Within transition-state theory on r2SCAN+rVV10 (no better than guessing on published processes), the initial uptake of bis(ethylcyclopentadienyl)ruthenium after the inhibitor trimethoxy(phenyl)silane (100 Pa; a layer with a one-molecule gap in each cell wherever it stays) on TiN(100) (bare) vs. a-Si$_{3}$N$_{4}$ (NH$_{2}$: 4.3 nm⁻², NH: 4.3 nm⁻²) (precursor at 10 Pa) (remark: this method missed its lab check on sticking probabilities; first steps on ideal surfaces, not a film's selectivity; one patch of a glass that a learned potential made; the limits are for a further step that takes 1 s or no time; the slab has a lower form; this approach missed its lab check on selectivity; uptake on Si3N4 is rough; uptake on TiN(100) is rough) is found to have a lower end of the estimated range of log10 of the TiN(100) versus Si$_{3}$N$_{4}$ uptake-rate ratio at 350 °C of 11.4 and an upper-bound log10 uptake-rate ratio TiN(100)/Si$_{3}$N$_{4}$ at 350 °C of 15.0.